Calculated properties

m-hafnium oxide, C_O–La_Hf pair, O site with 4 Hf ligands, mean bond length 2.20 Å, net spin moment 0 μB when the charge is -1 and 1 μB when it is -2, metastable geometry at charge -2 by HSE06 + one-dimensional multiphonon theory (remark: a lower electronic state was found; from an extrapolated curve; such values missed their lab check badly, and real capture can be far faster) => electron-capture cross section of the -1 charge state at 300 K, direct multiphonon process 1.9e-18 cm², electron-capture cross section of the -1 charge state at 150 K, direct multiphonon process 5.5e-20 cm², electron-capture cross section of the -1 charge state at 450 K, direct multiphonon process 1e-17 cm², direct multiphonon electron capture coefficient at 300 K for the defect in charge state -1 1.8e-11 cm³/s, local Arrhenius activation energy of the electron-capture cross-section σ_n at about 300 K, trap charge -1 before capture 0.12 eV
zinc-blende gallium arsenide (F-43m, cubic), Si_As–Vac_As pair, total spin moment of 0 μB in the +2 charge state and 1 μB in the +1 charge state by HSE06 + one-dimensional multiphonon theory (remark: one charge is never the lowest (negative U); such values missed their lab check badly, and real capture can be far faster) => direct non-radiative multiphonon capture cross-section for holes at 300 K, defect initially in charge state +1 2.7e-16 cm², direct non-radiative multiphonon capture cross-section for holes at 150 K, defect initially in charge state +1 2e-16 cm², direct non-radiative multiphonon capture cross-section for holes at 450 K, defect initially in charge state +1 2.7e-16 cm², C_p (300 K, direct multiphonon capture, defect charge q = +1 before capture) 4.1e-09 cm³/s, local Arrhenius activation energy of the cross-section for capturing a hole at charge +1, near 300 K 0.00 eV
4H-silicon carbide, Ge_Si–Si_C pair, at the h site of Si and the k site of C, spin moment 1 μB in charge state +1 and 0 μB in charge state 0 by r2SCAN + one-dimensional multiphonon theory with HSE06 coupling (remark: the same atoms are lower as another defect; near or past the s-wave limit, so it only shows fast capture; such values missed their lab check badly, and real capture can be far faster) => direct non-radiative multiphonon capture cross-section for holes at 300 K, defect initially in charge state 0 1.6e-14 cm²
cubic cadmium telluride, point defect Te_i, total spin moment of 0 μB in the +2 charge state and 1 μB in the +1 charge state by HISS + one-dimensional multiphonon theory with HSE06 coupling (remark: the same atoms are lower as another defect; one vibration describes it poorly; such values missed their lab check badly, and real capture can be far faster) => direct non-radiative multiphonon capture cross-section for holes at 300 K, defect initially in charge state +1 5.1e-24 cm²
diamond-cubic germanium, Al_Ge–N_Ge pair, total spin moment of 0 μB in the 0 charge state and 1 μB in the -1 charge state by HISS + one-dimensional multiphonon theory with HSE06 coupling (remark: one charge is never the lowest (negative U); the carrier changes its orbital on the way; from an extrapolated curve; near or past the s-wave limit, so it only shows fast capture; such values missed their lab check badly, and real capture can be far faster) => electron-capture cross section of the 0 charge state at 300 K, direct multiphonon process 1.5e-13 cm²
α-quartz SiO2 (P3221), C on Si's site next to interstitial H, net spin 0 μB at charge +1 and 1 μB at charge 0, in a metastable form at charge +1 by r2SCAN + one-dimensional multiphonon theory with HSE06 coupling (remark: it has rearranged away from the named sites; one charge is never the lowest (negative U); one vibration describes it poorly; such values missed their lab check badly, and real capture can be far faster) => direct non-radiative multiphonon capture cross-section for holes at 300 K, defect initially in charge state 0 1.1e-18 cm²
monoclinic zirconia (P21/c, monoclinic), point defect Cu_Zr, total spin moment of 2 μB in the +1 charge state and 1 μB in the 0 charge state by HISS + one-dimensional multiphonon theory with HSE06 coupling (remark: the same atoms are lower as another defect; the host also self-traps holes; near or past the s-wave limit, so it only shows fast capture; such values missed their lab check badly, and real capture can be far faster) => direct non-radiative multiphonon capture cross-section for holes at 300 K, defect initially in charge state 0 3.2e-14 cm²
rhombohedral lanthanum aluminate (R-3c, rhombohedral), point defect Vac_La, total spin moment of 1 μB in the -2 charge state and 0 μB in the -3 charge state by HSE06 + one-dimensional multiphonon theory (remark: from an extrapolated curve; near or past the s-wave limit, so it only shows fast capture; such values missed their lab check badly, and real capture can be far faster) => direct non-radiative multiphonon capture cross-section for holes at 300 K, defect initially in charge state -3 4.8e-13 cm², direct non-radiative multiphonon capture cross-section for holes at 150 K, defect initially in charge state -3 9.4e-13 cm², direct non-radiative multiphonon capture cross-section for holes at 450 K, defect initially in charge state -3 3.1e-13 cm², C_p (300 K, direct multiphonon capture, defect charge q = -3 before capture) 3.4e-06 cm³/s, local Arrhenius activation energy of the cross-section for capturing a hole at charge -3, near 300 K -0.03 eV